Simulation summary

Formula; Symmetry; System; Theory; Remark; Result
CdHg2ZnTe4; R3m; -; DFT-r2SCAN; doubtful: the gap is so narrow that the bands may be inverted; orientationally averaged effective hole mass (harmonic average) 0.061 mₑ
GaAlP2; P3m1; -; GLLB-SC; -; orientationally averaged effective hole mass (harmonic average) 0.374 mₑ
Cd₄HgSTe₄; Cm, no. 8; -; DFT-r2SCAN; -; orientationally averaged effective hole mass (harmonic average) 0.169 mₑ
SrCu₂O₂; I4₁/amd, no. 141; -1% biaxial strain parallel to (001); DFT-PBEsol; -; "orientationally averaged effective hole mass (harmonic average) 0.664 mₑ; energy relative to the unstrained structure 1.088 meV per atom; avg. in-plane stress (+ = tension) -1.038 GPa"
In2Al5P3As4; R3m; at 1 GPa; DFT-r2SCAN; -; orientationally averaged effective hole mass (harmonic average) 0.289 mₑ
PbHfO₃; P6₃/mmc, no. 194; -; DFT-PBEsol; doubtful; orientationally averaged effective hole mass (harmonic average) 0.622 mₑ
BaAu2O2; I41/amd; -; WC; -; "orientationally averaged effective hole mass (harmonic average) 0.376 mₑ; shear modulus (VRH average) 17.85 GPa; E_VRH 49.63 GPa; elastic stiffness c11 102.7 GPa; elastic stiffness c12 33.36 GPa"
CTe2; Pbcn; -; rSCAN; doubtful; orientationally averaged effective hole mass (harmonic average) 0.387 mₑ
H₂InCl₅; P1, no. 1; -; DFT (LDA); doubtful; orientationally averaged effective hole mass (harmonic average) 2.696 mₑ
Mg₆TiO₈; Fm-3m, no. 225; uniaxial [001] strain of -1%; LAK; -; orientationally averaged effective hole mass (harmonic average) 2.013 mₑ
MgB₂Se₄; I4/m, no. 87; -; LMBJ; -; orientationally averaged effective hole mass (harmonic average) 0.633 mₑ
C₆H₁₀ClNPbS₂; P-1, no. 2; -; r2SCAN+D3(BJ); doubtful; orientationally averaged effective hole mass (harmonic average) 2.434 mₑ
Cs3ReO4; Imm2; -; DFT-r2SCAN; -; orientationally averaged effective hole mass (harmonic average) 3.075 mₑ
BeGa₂Te₄; I-4, no. 82; -; DFT (LDA); -; orientationally averaged effective hole mass (harmonic average) 0.230 mₑ
CH2ClI; Pna21; +0.5% biaxial strain in the (001) plane; DFT-r2SCAN; -; orientationally averaged effective hole mass (harmonic average) 2.760 mₑ
Sc₂SeTe₂; R3m, no. 160; +2.4% (0001) biaxial strain, out-of-plane dimension fixed; rev-vdW-DF2; -; "orientationally averaged effective hole mass (harmonic average) 0.295 mₑ; energy relative to the unstrained structure 9.235 meV per atom; avg. in-plane stress (+ = tension) 2.214 GPa"
GeH4; I-43m; -; HSE06+D3; doubtful; orientationally averaged effective hole mass (harmonic average) 1.355 mₑ
In3Ga2AlP6; Pm; +4.5% shear strain between [010] and [100]; DFT-PBEsol; -; "orientationally averaged effective hole mass (harmonic average) 0.210 mₑ; energy relative to the unstrained structure 7.446 meV per atom; σ_shear 2.340 GPa"
C₂H₆Mg; P2₁/c, no. 14; with the lattice vectors of C₂H₆Zn; r2SCAN+D3(BJ); doubtful; orientationally averaged effective hole mass (harmonic average) 2.024 mₑ
C₂₀H₈Br₂Mn₂O₈S₂; P-1, no. 2; -; rVV10; doubtful; orientationally averaged effective hole mass (harmonic average) 4.416 mₑ
Mg2SiS4; P-3m1; +2% uniaxial strain along [11-20], other dimensions held; DFT-r2SCAN; -; "orientationally averaged effective hole mass (harmonic average) 1.939 mₑ; energy relative to the unstrained structure 1.885 meV per atom; uniaxial tensile stress (negative in compression) 1.560 GPa"
C7H5NS5; P-1; -; rVV10; -; orientationally averaged effective hole mass (harmonic average) 1.692 mₑ
CF₃I; Cmce, no. 64; -; DFT (LDA); -; orientationally averaged effective hole mass (harmonic average) 1.808 mₑ
C₁₄H₈S₂; P2₁/c, no. 14; -; DFT (LDA); -; orientationally averaged effective hole mass (harmonic average) 2.789 mₑ